1. Nb5MnPt4 [P4/mmm]: PET-OMat-S (machine-learned potential) C44 24.83 GPa, Poisson's ratio (Voigt–Reuss–Hill average) 0.391, speed of sound (longitudinal, polycrystalline) 4.581 km s⁻¹, shear sound speed (polycrystalline) 1.940 km s⁻¹, Debye temperature ΘD from the average sound velocity 258.2 K
2. TiPdPb [F-43m]: GGA-PBEsol C44 47.90 GPa, Poisson's ratio (Voigt–Reuss–Hill average) 0.346, speed of sound (longitudinal, polycrystalline) 4.211 km s⁻¹, shear sound speed (polycrystalline) 2.043 km s⁻¹, Debye temperature ΘD from the average sound velocity 251.2 K
3. Ga3Al5Sb7As [R3m]: MACE-MPA-0 (machine-learned potential) C44 22.55 GPa, Poisson's ratio (Voigt–Reuss–Hill average) 0.290, calculated Vickers hardness (empirical relation) 3.914 GPa, speed of sound (longitudinal, polycrystalline) 4.387 km s⁻¹, shear sound speed (polycrystalline) 2.386 km s⁻¹, Debye temperature ΘD from the average sound velocity 258.0 K
4. cubic SnIrTiLi [F-43m, No. 216]: BLYP C44 63.46 GPa, Poisson's ratio (Voigt–Reuss–Hill average) 0.331, speed of sound (longitudinal, polycrystalline) 4.603 km s⁻¹, shear sound speed (polycrystalline) 2.312 km s⁻¹, Debye temperature ΘD from the average sound velocity 303.4 K
5. trigonal Li2C2N2TeSe [P3m1, No. 156]: MACE-MPA-0 (machine-learned potential) C44 4.75 GPa, Poisson's ratio (Voigt–Reuss–Hill average) 0.353, speed of sound (longitudinal, polycrystalline) 3.510 km s⁻¹, shear sound speed (polycrystalline) 1.675 km s⁻¹, Debye temperature ΘD from the average sound velocity 190.0 K
6. tetragonal CdAuY4 [P4/mmm, No. 123]: MACE-MPA-0 (machine-learned potential) C44 32.51 GPa, Poisson's ratio (Voigt–Reuss–Hill average) 0.305, speed of sound (longitudinal, polycrystalline) 3.568 km s⁻¹, shear sound speed (polycrystalline) 1.891 km s⁻¹, Debye temperature ΘD from the average sound velocity 207.1 K
7. hexagonal GaNbMnC [P-6m2, No. 187]: PET-OMat-S (machine-learned potential) C44 115.1 GPa, Poisson's ratio (Voigt–Reuss–Hill average) 0.237, speed of sound (longitudinal, polycrystalline) 6.123 km s⁻¹, shear sound speed (polycrystalline) 3.594 km s⁻¹, Debye temperature ΘD from the average sound velocity 504.9 K
8. cubic MoWNbTa [F-43m, No. 216]: GGA-PBEsol C44 70.23 GPa, Poisson's ratio (Voigt–Reuss–Hill average) 0.346, speed of sound (longitudinal, polycrystalline) 5.091 km s⁻¹, shear sound speed (polycrystalline) 2.468 km s⁻¹, Debye temperature ΘD from the average sound velocity 324.9 K
9. trigonal In2AgNi2 [P3m1, No. 156]: MACE-MPA-0 (machine-learned potential) C44 34.56 GPa, Poisson's ratio (Voigt–Reuss–Hill average) 0.325, speed of sound (longitudinal, polycrystalline) 3.946 km s⁻¹, shear sound speed (polycrystalline) 2.008 km s⁻¹, Debye temperature ΘD from the average sound velocity 257.3 K
10. Gd3TiO [P-4m2]: r2SCAN meta-GGA (remark: doubtful) C44 51.25 GPa, maximum zone-centre phonon frequency ω_max of the modelled cell 358.7 cm^-1, Poisson's ratio (Voigt–Reuss–Hill average) 0.262, speed of sound (longitudinal, polycrystalline) 4.004 km s⁻¹, shear sound speed (polycrystalline) 2.275 km s⁻¹, Debye temperature ΘD from the average sound velocity 265.7 K
11. tetragonal Li8Pt [I4/mmm, No. 139]: PET-OMAD-S (machine-learned potential) C44 14.63 GPa, Poisson's ratio (Voigt–Reuss–Hill average) 0.266, speed of sound (longitudinal, polycrystalline) 3.646 km s⁻¹, shear sound speed (polycrystalline) 2.060 km s⁻¹, Debye temperature ΘD from the average sound velocity 266.9 K
12. tetragonal Cu5MnP [P4/mmm, No. 123]: MACE-MPA-0 (machine-learned potential) C44 56.53 GPa, Poisson's ratio (Voigt–Reuss–Hill average) 0.342, speed of sound (longitudinal, polycrystalline) 5.007 km s⁻¹, shear sound speed (polycrystalline) 2.457 km s⁻¹, Debye temperature ΘD from the average sound velocity 347.9 K
13. cubic SnSc3 [Pm-3m, No. 221], at the lattice parameters of Ti3Sn: r2SCAN meta-GGA C44 85.93 GPa, Poisson's ratio (Voigt–Reuss–Hill average) 0.347, speed of sound (longitudinal, polycrystalline) 6.164 km s⁻¹, shear sound speed (polycrystalline) 2.981 km s⁻¹, Debye temperature ΘD from the average sound velocity 380.9 K
14. tetragonal NiRhMo2 [P4/mmm, No. 123]: MACE-MPA-0 (machine-learned potential) C44 150.4 GPa, Poisson's ratio (Voigt–Reuss–Hill average) 0.309, speed of sound (longitudinal, polycrystalline) 6.333 km s⁻¹, shear sound speed (polycrystalline) 3.330 km s⁻¹, Debye temperature ΘD from the average sound velocity 459.6 K
15. KTmSe2 [R-3m]: SevenNet-l3i5 (machine-learned potential) C44 19.82 GPa, Poisson's ratio (Voigt–Reuss–Hill average) 0.258, speed of sound (longitudinal, polycrystalline) 3.551 km s⁻¹, shear sound speed (polycrystalline) 2.029 km s⁻¹, Debye temperature ΘD from the average sound velocity 218.9 K
16. Mn3Pd3Pt2Ni2 [P4mm]: PET-OMat-S (machine-learned potential) C44 86.96 GPa, Poisson's ratio (Voigt–Reuss–Hill average) 0.346, speed of sound (longitudinal, polycrystalline) 4.410 km s⁻¹, shear sound speed (polycrystalline) 2.140 km s⁻¹, Debye temperature ΘD from the average sound velocity 296.7 K
17. tetragonal Al2SrS4 [I422, No. 97]: PET-MAD-S 1.6 (machine-learned potential) C44 26.50 GPa, Poisson's ratio (Voigt–Reuss–Hill average) 0.237, speed of sound (longitudinal, polycrystalline) 5.256 km s⁻¹, shear sound speed (polycrystalline) 3.084 km s⁻¹, Debye temperature ΘD from the average sound velocity 354.8 K
18. ST12 Si: SevenNet-0 (machine-learned potential) C44 19.00 GPa, Poisson's ratio (Voigt–Reuss–Hill average) 0.325, calculated Vickers hardness (empirical relation) 2.780 GPa, speed of sound (longitudinal, polycrystalline) 5.309 km s⁻¹, shear sound speed (polycrystalline) 2.702 km s⁻¹, Debye temperature ΘD from the average sound velocity 340.9 K; vs lab value: Si (Fd-3m): Debye temperature = 647 K; Si (cubic, Fd-3m): Knoop hardness = 1150 kgf/mm² (298 K), longitudinal speed of sound = 9 km/s, transverse speed of sound = 5.3 km/s; Si (diamond, Fd-3m): Poisson's ratio = 0.22 (single crystal)
19. tetragonal Zn2CdMgO4 [I-42m, No. 121]: MACE-MPA-0 (machine-learned potential) C44 52.42 GPa, Poisson's ratio (Voigt–Reuss–Hill average) 0.360, speed of sound (longitudinal, polycrystalline) 5.445 km s⁻¹, shear sound speed (polycrystalline) 2.549 km s⁻¹, Debye temperature ΘD from the average sound velocity 360.0 K
20. K4CuP2 [R-3m]: PET-OMat-S (machine-learned potential) C44 5.91 GPa, Poisson's ratio (Voigt–Reuss–Hill average) 0.289, speed of sound (longitudinal, polycrystalline) 3.796 km s⁻¹, shear sound speed (polycrystalline) 2.067 km s⁻¹, Debye temperature ΘD from the average sound velocity 211.9 K
21. rhombohedral Cr3Nb3Ge2 [R32, No. 155]: PET-OMat-S (machine-learned potential) C44 79.78 GPa, Poisson's ratio (Voigt–Reuss–Hill average) 0.318, speed of sound (longitudinal, polycrystalline) 5.931 km s⁻¹, shear sound speed (polycrystalline) 3.065 km s⁻¹, Debye temperature ΘD from the average sound velocity 416.8 K
22. tetragonal Sn4Fe5Si [P4/mmm, No. 123]: PET-OMat-S (machine-learned potential) C44 27.46 GPa, Poisson's ratio (Voigt–Reuss–Hill average) 0.351, speed of sound (longitudinal, polycrystalline) 4.244 km s⁻¹, shear sound speed (polycrystalline) 2.036 km s⁻¹, Debye temperature ΘD from the average sound velocity 279.1 K
23. trigonal ReLi2Cl6 [P-31m, No. 162], at the lattice parameters of Li2ReBr6: rVV10 C44 1.35 GPa, maximum local spin moment 2.043 Bohr magnetons, Poisson's ratio (Voigt–Reuss–Hill average) 0.124
24. MgZrHg [P4/nmm]: BEEF-vdW C44 46.41 GPa